First-principles data

[HSE] V16Se15I [Cm]: calculated VBM–CBM gap = 0.00 eV
[HSE] Pb3SnS4 [#221]: calculated VBM–CBM gap = 0.00 eV
[HSE] Na3MoN3 [#9]: calculated VBM–CBM gap = 2.54 eV
[r2SCANh] B20 CoSi: calculated VBM–CBM gap = 0.00 eV